Calculated properties

HSE06 ΔSCF on r²SCAN+rVV10 geometries predicts that a surface Zr atom (bonded to 6 O, and to O of the adsorbate; 1.1 Å below the adsorbate-free surface's top heavy atom) beside intact adsorbed N2O on bare monoclinic ZrO2(-111) (coverage 0.75 per nm²) (remark: its lab check passed, but had no case like this; less sure for a transition metal in a compound) has a Zr 3d5/2 CLS relative to the substrate component of 0.24 eV.